With rev-vdW-DF2, we obtain for NH2/Ru(0001) with 2.5 acac nm⁻² preadsorbed (1.59 nm² cell, acac: acetylacetonate) (remark: this method missed its lab check on clean surfaces) an energy of formation from NH3(g) and H2(g) of -0.71 eV.

Calculations on SiHCl2 adsorbed on Ni/Si-terminated NiSi(111) precovered with 2.6 Si per nm² (1.16 nm² cell) with r²SCAN+rVV10//rev-vdW-DF2 (remark: the same calculation in rev-vdW-DF2 missed its lab check on clean surfaces) yield a formation energy E_f with respect to gaseous HCl, SiH4 and H2 of -2.46 eV and a change in adsorption energy relative to the clean surface (positive = weaker binding) of 0.35 eV.